DFT results

According to WC, the CdSiCTe (11-20) surface (R3m) (d_slab = 7.8 Å) has an E_vac − E_CBM of 4.39 eV.
According to GGA-PBE, the WTaO4 (110) surface (I4_1md) (d_slab = 4.9 Å) has a work function Φ of 4.59 eV.
At the HSE level, SiGe3 (Imm2) shows a calculated band gap of 0.70 eV.
At the GGA-PBEsol level, GaAs (gallium arsenide) (remark: doubtful: it includes the strain energy of another functional's geometry) shows a heat of formation of -0.32 eV atom⁻¹. In experiments on it, the formation enthalpy is -71 kJ/mol, or -0.368 eV/atom (298 K).
At the PBE+D3(BJ) level, F substituting for O in montroydite (HgO) (Pnma) (1 in 16) shows a cell parameter a of 6.849 angstrom, a unit cell dimension b of 5.430 angstrom, a c of 3.594 angstrom, a ⟨dNN⟩ (dopant site, 2-fold coordination) of 2.287 angstrom and a lattice volume change on a per-atom basis of -1.329 %.
At the LDA level, neutral antisite antimony on the tellurium sublattice in Sb2Se2Te (R3m) (in-plane strain: +2% biaxial, plane: (0001), cell size: 35 atoms, μi = μi(pure element)) (remark: doubtful: it includes the strain energy of another functional's geometry) shows a formation energy E_f of 0.64 eV.
According to optB88-vdW, MoWTe4 (Pmn2_1) (remark: doubtful: it includes the strain energy of another functional's geometry) has a heat of formation of -0.04 eV atom⁻¹.
According to LDA, the Zn5S2Te3 (11-20) surface (R3m) (d_slab = 4.1 Å) has an E_vac − E_CBM of 3.06 eV.
At the GGA-PBEsol level, an atomically thin sheet of Ge4STeSe2 shows a heat of formation of -0.12 eV atom⁻¹.
At the r²SCAN level, SnSiO4 (Cmmm) shows a cell parameter a of 6.254 angstrom, a unit cell dimension b of 6.426 angstrom and a c of 2.950 angstrom.
According to HSE06@PBE, the (001) facet of NaSbO2 (sodium antimonite) (C2/c) (d_slab = 8.7 Å) has an E_vac − E_CBM of 2.47 eV.
At the GGA-PBEsol level, WSnS3Se (P3m1) (-1% biaxial strain in the (0001) plane) shows a calculated E_gap (HOMO-LUMO) of 0.000 eV.
At the MACE-MPA-0 (machine-learned potential) level, the Sn2Mo (0001) surface (P6_222) (d_slab = 12.3 Å) shows a surface energy of 0.74 J/m^2.
According to PBE+D3(BJ), an atomically thin sheet of BiSbTe3 (Cm) (2-layer stack) (remark: doubtful) has an ionization potential (IP) of 4.28 eV.
According to r²SCAN, GaScN2 (P3m1) has a heat of formation of -1.22 eV atom⁻¹.
According to AM05, the WTiO4 (100) surface (I-4m2) (d_slab = 7.8 Å) has a work function Φ of 3.63 eV.
According to GGA-PBEsol, Al2Ni (C2/m) has a calculated band gap of 0.00 eV.
According to rev-vdW-DF2, the Cu2LaGe2 (100) surface (I4/mmm) (d_slab = 8.5 Å) has a calculated band gap of 0.00 eV.
According to GGA-PBEsol, the (101) facet of Bi2O2Te (bismuth oxytelluride) (I4/mmm) (d_slab = 3.8 Å) has an ionization potential (IP) of 4.62 eV.
According to GGA-PBE, Si2CGe (P3m1) has a density of states N(E) averaged over approximately EF ± 0.4 eV of 0.212 states/eV per atom.
At the r2SCANh level, the ZnMg3O4 (110) surface (P4/mmm) (d_slab = 10.6 Å) shows an ionization potential (IP) of 5.49 eV.
According to GGA-PBEsol, the (11-20) surface of Li2SnN2 (P-3m1) (6.5 Å film) has a nearest-neighbor distance averaged over all atoms of 2.034 angstrom, a vertical distance between the film's topmost and bottommost nuclei of 5.258 angstrom and a minimum interatomic distance of 1.995 angstrom.
According to WC, Zn2MgCdS3Se (Cm) has a reciprocal of the direction-averaged inverse hole effective mass of 0.406 m0 and an excess enthalpy over a mechanical mixture of R3m CdZn3S3Se and R3m CdMg3S3Se of 0.729 meV/atom.
According to GGA-PBE, In4CdAs4S (R3m) has a cell parameter a of 4.349 angstrom, a c of 53.08 angstrom, a theoretical density of 5.177 g/cc, a nearest-neighbor distance averaged over all atoms of 2.633 angstrom and a minimum interatomic distance of 2.541 angstrom.